Computed values

| compound | space group | functional | enthalpy of formation [eV/atom] |
|---|---|---|---|
| orthorhombic Zn₂Cd₂SSe₂Te | Amm2 | r2SCAN | -0.7 |